Calculations on a BaAlSiF(101) slab in P4/nmm (11.5 Å film) with r2SCAN+SOC yield an IP of 3.82 eV.
With DFT-PBEsol, we obtain for a Cs₃F₂Cl(101̄0) slab in P3̄m1 (11.4 Å film) an IP of 5.34 eV.